First-principles data

A surface Si atom (bonded to 3 Si, and to O of the adsorbate; 0.7 Å below the adsorbate-free surface's top heavy atom; one of 2 alike) beside reacted RuO4 (split into Ru (on Si), 2 × OH (with H from the slab, on Si) and 2 × O (on Si)) on Si(111), with one H on each top Si atom (coverage 0.87 per nm²) was studied in r²SCAN on r²SCAN+rVV10 geometries (remark: other products may be lower), where its Bader atomic charge q(Si) in the electronic ground state equals 0.56 e and its Q_Bader of Si (final state, incl. core-hole charge) equals -0.44 e.